Calculated properties

Formula; Symmetry; Functional; Density [g/cm³]; Energy above competing phases [meV/atom]; Cohesive energy [eV/atom]; States at Fermi level [per eV per atom]
AgGaNb2S5; #6; r2SCAN+rVV10; 5.06; 79; 4.86; 0.07